Within r2SCAN, FePd6 [C2/m, #12] is found to have a formation energy of -0.1 eV/atom.
Within r²SCAN+rVV10, ScPd2Au [P4/mmm] is found to have a formation energy of -0.9 eV/atom.
Within HSE06, GaAl4As5 [I-4] is found to have a formation energy of -0.6 eV/atom.
Within r²SCAN+U, FeTi6SbO16 [C2/m] is found to have a formation energy of -2.9 eV/atom.